Simulation summary

| Compound | Case | Method | Remark | Trap level E_t(+1/0) referenced to E_V of orthorhombic HfO2 [eV] |
|---|---|---|---|---|
| O vacancy near the interface of orthorhombic HfO2(100) on amorphous SiO2 | d = 0.7 Å from interface 1, in the o-HfO2 region | DFT-HSE06 | one site in one model; this method missed its lab check | 4.89 |